Computed values

r2SCAN+rVV10 and r2SCAN predicts that rhombohedral Cd4HgTe5 in R3m has a mean optical dielectric constant of 8.69.